Computed values

wurtzite-type AlN containing Si at 6.25% of cation sites and charge-balancing cation vacancies at 2.08% of cation sites, (0001) film at -1% biaxial strain, one quasi-random Al44Si3N48 cell, uniform polarization reversal through the layered hexagonal structure by HSE06 on r2SCAN+rVV10 geometries (remark: not checked against measurements) → ΔEsw (switching barrier) 476.9 meV per formula unit
Pca2₁ HfO2 with 6.25% Ca on cation sites, compensated by vacancies on 3.12% of O sites, (001) film at 0% biaxial strain, one quasi-random Hf30Ca2O62 cell, uniform polarization reversal with oxygen crossing the cation planes, through Pbcm by r2SCAN+rVV10 (remark: not checked against measurements) → ΔEsw (switching barrier) 156.8 meV per formula unit, energy of the switched state relative to the initial state, with the dopant sites unchanged 0.0 meV per formula unit, Psp (half the switching charge along c) 64.7 μC cm⁻²
polar orthorhombic (Pca21) Hf0.25Zr0.75O2 with Sc on 12.5% of the cation sites and compensating vacancies on 3.12% of the O sites, stress-free, one quasi-random Zr21Hf7Sc4O62 cell, uniform polarization reversal through the tetragonal structure by DFT (r2SCAN) (remark: not checked against measurements; probably an upper bound) → ΔEsw (switching barrier) 16.6 meV per formula unit
wurtzite ZnO with 8.33% Ca on the cation sublattice, (0001) film at -2% biaxial strain, one quasi-random Zn44Ca4O48 cell, lowest unconstrained path found for polarization reversal in 48 formula units by DFT (r2SCAN) (remark: not checked against measurements) → ΔEsw (switching barrier) 58.1 meV per formula unit
wurtzite GaN with 33.3% Lu on the cation sublattice, (0001) film at 0% biaxial strain, one quasi-random Ga32Lu16N48 cell, lowest unconstrained path found for polarization reversal in 48 formula units by DFT (r2SCAN) (remark: not checked against measurements) → ΔEsw (switching barrier) 68.8 meV per formula unit
Zn-W co-doped wurtzite GaN with 6.25% Zn and 2.08% W on the cation sites, stress-free, one quasi-random Ga44Zn3WN48 cell, uniform polarization reversal through the layered hexagonal structure by DFT (LDA) (remark: not checked against measurements) → ΔEsw (switching barrier) 424.4 meV per formula unit, energy of the switched state relative to the initial state, with the dopant sites unchanged -3.2 meV per formula unit, Psp (half the switching charge along c) 135.6 μC cm⁻²
polar orthorhombic (Pca21) ZrO2 with Al on 6.25% of the cation sites and W on 3.12% of the cation sites, stress-free, one quasi-random Zr29Al2WO64 cell, uniform polarization reversal through the tetragonal structure by DFT-PBEsol (remark: not checked against measurements; the tetragonal structure is distorted) → ΔEsw (switching barrier) 25.8 meV per formula unit, energy of the switched state relative to the initial state, with the dopant sites unchanged 9.4 meV per formula unit, Psp (half the switching charge along c) 45.6 μC cm⁻²
polar orthorhombic (Pca21) ZrO2 with Ba on 6.25% of the cation sites and compensating vacancies on 3.12% of the O sites, (001) film at 0% biaxial strain, one quasi-random Zr30Ba2O62 cell, uniform polarization reversal with oxygen crossing the cation planes, through Pbcm by HSE06 on r2SCAN+rVV10 geometries (remark: not checked against measurements) → ΔEsw (switching barrier) 138.9 meV per formula unit
polar orthorhombic (Pca21) ZrO2 with Mg on 6.25% of the cation sites and Ta on 12.5% of the cation sites, stress-free, one quasi-random Zr26Ta4Mg2O64 cell, uniform polarization reversal through the tetragonal structure by DFT (r2SCAN) (remark: not checked against measurements) → ΔEsw (switching barrier) 35.4 meV per formula unit, energy of the switched state relative to the initial state, with the dopant sites unchanged -7.5 meV per formula unit, Psp (half the switching charge along c) 48.9 μC cm⁻²